Calculated properties

otherwise H-terminated 4H-SiC(0001) with bilayer steps, reaction SiH3CH3(g) → SiH2CH3* + H* (dissociative adsorption; SiH2CH3 goes to the C atom and H to the Si atom) at an atom of a step's edge and a top atom bonded to it (bare C and bare Si), 2.62 nm² slab cell
functional: r2SCAN+rVV10
transition-state interatomic distance of the Si–C bond made in the reaction: 2.71 Å
transition-state interatomic distance of the H–Si bond made in the reaction: 1.67 Å
transition-state interatomic distance of the Si–H bond broken in the reaction: 1.67 Å
lower bound on the imaginary frequency of the transition state: 131 cm^-1